Calculated properties

rVV10 predicts that CaPtO3 in Cmcm has a formation energy of -1.81 eV/atom. LDA predicts that ThMn12-type TiBe12 has a formation energy of -0.14 eV/atom.